DFT results

When a C atom (bonded to 3 H and C; 1.8 Å above the adsorbate-free surface's top heavy atom) of intact adsorbed Hf(MeCp)2Me(OMe) on dried a-SiO2 slab with a free OH coverage of 1.4 nm⁻² and strained Si exposed at the surface (adsorbed at an areal density of 0.69/nm²) is calculated with PBEsol ΔSCF on r²SCAN+rVV10 geometries (remark: not checked against measurements; one small patch, and a learned potential made the glass; the surface is metastable, as it has a lower form), the core-level C 1s binding-energy shift (relative to C bonded to 3 H and C in gaseous Hf(MeCp)2Me(OMe), 1.50 Å from its heavy neighbour) is -0.13 eV.
We ran rev-vdW-DF2 on adsorbed Ni(CH2CHCH2)(CH2CHCH) on Ni–Si-terminated NiSi(010) (lattice constants ordered b < a < c) and found that its shortest Ni-Si distance (adsorbate Ni, surface Si) is 2.37 angstrom, its shortest nickel-nickel bond from adsorbate to surface is 2.48 angstrom, its shortest C-Si distance (adsorbate C, surface Si) is 1.88 angstrom, its length of the longest Ni-C bond within the adsorbed species is 2.16 angstrom and its longest intra-adsorbate C-C bond length is 1.51 angstrom.
We ran r²SCAN molecular dynamics on the recoil ejection of HfCl from the surface of clean amorphous HfO2 after addition of HCl at 0.8 nm⁻² (HfCl given 25.37 eV along the outward surface normal as one unit, bound by 5 Hf-O bonds, Hf 2.21 Å beneath the top atom, 1.19 nm² cell, T = 0 K, one MD run, leaving fragment counted as the kicked atoms and any ligands that stayed on them, without those that detached) (remark: may be off, as the trajectory didn't conserve energy well; a learned potential made the glass) and found that its force pulling the departing fragment back at t = 98.8 fs is -1.25 eV/Å, its force pulling the departing fragment back at t = 118.3 fs is 4.25 eV/Å, its force pulling the departing fragment back at t = 140.8 fs is 0.44 eV/Å, its force pulling the departing fragment back at t = 163.3 fs is 2.15 eV/Å, its force pulling the departing fragment back at t = 188.8 fs is 0.78 eV/Å and its force pulling the departing fragment back at t = 214.3 fs is 1.55 eV/Å.
We ran DD-r²SCAN on the point defect Au_Al in corundum (aluminum(III) oxide) (total spin moment of 1 μB in the -1 charge state and 0 μB in the -2 charge state) (remark: such values missed their lab check) and found that its vertical optical emission energy, conduction band to defect, charge -1 before capture is 3.12 eV, its vertical excitation energy from the defect level to the CBM, initial charge state -2 is 6.58 eV, its vertical PL energy, valence band hole captured by the defect at q = -2 is 3.57 eV and its vertical photoionization energy for hole emission from charge state -1 is 7.03 eV.